Simulation summary

crystal	space group	functional	K0 [GPa]	lab value
Be3Co	I4/mmm, #139	r²SCAN	163	-
Ca2Ni3O8	C2/m, #12	r²SCAN	147	-
CrVO4-type vanadium(III) orthophosphate	-	r2SCAN+U	119	-
Ba3O9Te2	R-3c, #167	r2SCAN+rVV10	77	-
potassium orthotungstate (K2WO4)	C2/m, #12	r²SCAN	33	-
marokite (CaMn2O4)	-	r2SCAN+U	127	-
plumbic oxide (PbO2)	Pnma, #62	r2SCAN+rVV10	119	bulk modulus 225 GPa (PbCl2 type)
Co2InZr2	P4/mbm, #127	r²SCAN	122	-
C3Ho2V2	C2/m, #12	r²SCAN	147	-
CdInPS	Pmn21, #31	r²SCAN	63	-
ordered ZnTe0.5Se0.5	P3m1, #156	r2SCAN+rVV10	58	-
orthorhombic Ge3Ru2	-	r²SCAN	185	-
ScTe8Zr4	C2/m, #12	r²SCAN	43	-
PSc2Sn	P63/mmc, #194	r²SCAN	81	-
B2NiTa2	P4/mbm, #127	r²SCAN	284	-
PPt5Zn	P4/mmm, #123	r²SCAN	233	-
HfScSn	P63/mmc, #194	GGA-PBEsol	100	-
K4Ni3O6	P1, #1	r2SCAN+U	42	-
Na2PPd6	Fm-3m, #225	r²SCAN	116	-
CrO3Rb2	C2/c, #15	r2SCAN+U	56	-
BiCs3O3	P213, #198	r2SCAN+rVV10	21	-
ordered In0.5Ga0.5Bi	I-42d, #122	GGA-PBEsol	39	-
cesium dititanate (Cs2Ti2O5)	C2/m, #12	r²SCAN	59	-
dysprosium monobismuthide (DyBi)	Fm-3m, #225	r²SCAN	60	-
LiNi3AlO5	C2/m	r2SCAN+U	192	-
niobium trialuminide (NbAl3)	Pm-3m, #221	r2SCAN+rVV10	135	-
CaGe3La	Cmcm, #63	r²SCAN	61	-
AsCl4Cs	Pbcm, #57	r²SCAN	8	-
Al2S5Zn2	C2, #5	r²SCAN	50	-
SeTeTi	P3m1, #156	r2SCAN+D4	30	-
Bi5Cu4S10	C2/m, #12	GGA-PBEsol	54	-
Bi2ClLaO4	P4/mmm, #123	r2SCAN+rVV10	76	-